Au3 Pt1 Sc4 [Pmmm], Au_Sc (q = 0) (next to 4 Au, 4 Pt and 6 Sc), 32-atom cell, chemical potentials of the pure elements
functional: DFT-PBEsol
defect formation energy: 0.07 eV

In2PSb [P1], neutral In-on-Sb antisite (site 1 of 2), 32-atom cell, from the pure elements
functional: r2SCAN+D3(BJ)-ATM
defect formation energy: 1.56 eV